Li6Mg3Tl [#11] by r2SCAN -> volume 20 Å³/atom